KSb(NO3)F3 [Pbca] by r2SCAN shifted to the HSE06 gap → E_onset (direct absorption, α = 1/μm) 4.85 eV, calculated absorption onset energy minus bandgap 0.09 eV, E_onset (direct absorption, α = 10/μm) 4.91 eV, optical absorption coefficient for vertical transitions at a wavelength of 589 nm 0.00 per μm, η_max of an ideal 0.5 μm thick solar cell (direct transitions only) 0.0 %